Relaxed structures from a DFT study of the aqueous oxidation of the Ge-H bond of GeH2(SiH3)-H (a cluster model of SiGe) by H2O2 with NH3; 3 further explicit waters, its parts already together, one-step oxidation

They can include metastable forms and fragments. Learned potentials proposed many of the starting structures.

The reactants' complex (1 Ge, 17 H, 1 N, 5 O and 1 Si atoms, singlet), relaxed in B3LYP-D4 in a continuum of water:
25
pbc="F F F"
Si -1.987 -1.82 0.846
Ge -0.05 -1.075 2.031
H 1.227 -1.251 1.184
O 1.093 1.119 -2.387
O -0.147 0.477 -2.024
N 0.642 -2.048 -1.838
O 0.541 3.047 1.299
O -1.484 2.001 -0.185
O 2.306 1.422 -0.006
H -1.843 -3.259 0.5
H -3.192 -1.662 1.702
H -2.19 -1.053 -0.407
H 0.123 -1.906 3.321
H -0.17 0.407 2.431
H 1.545 1.246 -1.505
H 0.124 -0.518 -1.938
H 1.083 -2.234 -0.934
H -0.106 -2.737 -1.952
H 1.341 -2.255 -2.556
H -0.249 2.715 0.8
H 0.41 2.731 2.206
H -1.019 1.427 -0.843
H -1.969 2.651 -0.715
H 2.26 0.561 0.441
H 1.713 2.012 0.528

The products' complex (1 Ge, 17 H, 1 N, 5 O and 1 Si atoms, singlet), relaxed in B3LYP-D4 in a continuum of water:
25
pbc="F F F"
Si -1.487 0.258 -3.186
Ge 0.198 1.561 -2.09
H 0.713 -0.137 -0.443
O 0.427 0.846 -0.42
O 1.705 -0.647 3.043
N 1.094 -1.748 -0.351
O 1.792 1.823 1.681
O -0.805 -1.726 2.327
O -1.842 0.444 1.003
H -1.786 0.811 -4.532
H -1.016 -1.144 -3.328
H -2.727 0.269 -2.367
H -0.218 3.014 -1.803
H 1.569 1.525 -2.798
H 1.283 1.542 0.875
H 1.731 0.229 2.597
H 0.845 -2.283 -1.186
H 2.084 -1.926 -0.167
H 0.829 -1.022 2.804
H 1.229 2.48 2.116
H 0.569 -2.146 0.431
H -1.348 -1.915 3.107
H -1.258 -0.97 1.874
H -1.043 0.644 0.448
H -2.537 0.218 0.366
